{"formula": "orthorhombic CHfSc", "sg": "Pnma, no. 62", "xc": "r2SCAN", "modulus of rigidity [GPa]": 74, "modulus of elasticity [GPa]": 186}
{"formula": "rutile vanadium dioxide", "xc": "r2SCAN", "highest magnetic moment on any atom [μ_B]": 0.89, "μ_0M_s [T]": 0.40, "magnitude of the spin polarisation P at the Fermi energy [%]": 100, "energy change from FM to the most stable non-FM ordering [meV per magnetic atom]": 20}
{"formula": "orthorhombic Cu2Li2Pt3", "sg": "Ibam, no. 72", "xc": "r2SCAN", "theoretical density [g/cm³]": 12.33, "formation energy with respect to competing phases [meV atom⁻¹]": 175, "cohesion energy [eV atom⁻¹]": 4.27, "total DOS at the Fermi energy [per eV per atom]": 0.45}
{"formula": "Rb5Mn2O8(O2)2", "sg": "P-1", "xc": "r2SCAN", "magnetic moment [μB per atom]": 0.16}
{"formula": "cubic BeO4Rb2Si", "sg": "F-43m, no. 216", "xc": "r2SCAN", "self-trapping energy of the hole polaron [eV]": 0.54, "hole polaron level above the VBM [eV]": 1.44}
{"formula": "orthorhombic CuHf3InIr2Sb2", "sg": "Imm2, no. 44", "xc": "r2SCAN", "theoretical density [g/cm³]": 12.05, "formation energy with respect to competing phases [meV atom⁻¹]": 28, "cohesion energy [eV atom⁻¹]": 5.72}
{"formula": "LiY2I3", "sg": "I4/mmm", "case": "face: (0 0 1)", "xc": "a learned potential, on slabs that it relaxed and DFT didn't", "average surface energy of the equilibrium crystal shape from slabs relaxed with a machine-learned potential rather than DFT [J m-2]": 0.26, "surface area share of the dominant form in the equilibrium morphology (slabs relaxed by ML potential, not DFT) [%]": 64, "Wulff shape flatness (MLIP-relaxed slabs, no DFT relaxation)": 3.74, "elongation of the Wulff polyhedron based on surface slabs relaxed by a machine-learned force field instead of DFT": 1, "sphericity of the equilibrium crystal shape from slabs relaxed with a machine-learning potential rather than DFT": 0.70, "area fraction of {001} facets in the Wulff shape (MLIP-relaxed slabs, no DFT relaxation) [%]": 64}
{"formula": "La5Os2Si2Sb2O3Br", "sg": "P4/nmm", "xc": "r²SCAN+rVV10", "magnetic moment [μB per atom]": 0.00}
{"formula": "rhombohedral Al2O3 (alumina)", "sg": "R-3m, no. 166", "measured": "Al2O3 (α (sapphire), R-3c): band gap 8.8 eV", "xc": "r2SCAN", "calculated band gap [eV]": 3.21}
{"formula": "triclinic CuSeO4 (copper selenate)", "sg": "P-1, no. 2", "xc": "r²SCANh", "magnetic moment [μB per atom]": 0.00}
{"formula": "hexagonal Mo4N8Sc3", "sg": "P63/mmc, no. 194", "xc": "r2SCAN", "V/N [Å³ per atom]": 10.7}
{"formula": "rhombohedral In3Se6Y", "sg": "R3, no. 146", "xc": "r2SCAN", "ΔHf [eV atom⁻¹]": -1.00}
{"formula": "hexagonal Ba3K2Sb3", "sg": "P63/mcm, no. 193", "xc": "r²SCAN+rVV10", "calculated band gap [eV]": 0.00}
{"formula": "Sn2Ge5Si", "sg": "I-4", "xc": "HSEsol", "magnetic moment [μB per atom]": 0.00}
{"formula": "trigonal AcHf2N3", "sg": "P-3m1, no. 164", "xc": "r2SCAN", "bulk modulus K [GPa]": 190}
{"formula": "rhombohedral BaRb12S25SbY13", "sg": "R3, no. 146", "case": "neutral V_S defect", "xc": "r2SCAN", "total magnetic moment change ΔM upon vacancy formation [μ_B]": 0.00}